- monoclinic AuPd₃Ta₄ (No. 6): DFT (r2SCAN) formation energy -0.12 eV/atom